1. wurtzite AlN in No. 186, germanium incorporated on the aluminum sublattice complexed with zinc incorporated on the aluminum sublattice, charge -1, spin 1/2, about C1 symmetry, nucleus: Al with 4 N at 1.84 to 1.90 Å, 3.21 Å from the atom with the most spin: HSE06 hybrid DFT (remark: this charge is never the stable one; the isotropic part lacks core polarization) isotropic ²⁷Al hyperfine coupling a 22.5 MHz, axial ²⁷Al hyperfine coupling b (A∥ = a + 2b) 2.14 MHz
2. alpha-Al2O3 in R-3c, Mg on Al's site next to Y on Al's site, charge 0, spin 1/2, about C1 symmetry, nucleus: Al with 6 O at 1.85 to 1.96 Å, 1.96 Å from the atom with the most spin: HSE06 hybrid DFT (remark: the isotropic part lacks core polarization) isotropic ²⁷Al hyperfine coupling a -12.6 MHz, axial ²⁷Al hyperfine coupling b (A∥ = a + 2b) 1.98 MHz